1. CaYSc2Se4 (space group P2/m, no. 10), Pb_Ca, 1 in 4: HSE N(E) within ~0.4 eV of EF 0.431 states/eV per atom
2. Ca3AuIn3SiGe (space group P-6, no. 174): r²SCAN N(E) within ~0.4 eV of EF 0.197 states/eV per atom, ΔH_mix relative to Ca3AuIn3Ge2 (P-62m) and Ca3AuIn3Si2 (P-62m) 0.239 meV/atom
3. HfAuCu4 (space group F-43m, no. 216): SCAN+rVV10 N(E) within ~0.4 eV of EF 0.418 states/eV per atom
4. Ti5V3C4 (space group Cm, no. 8): GGA-PBEsol N(E) within ~0.4 eV of EF 0.704 states/eV per atom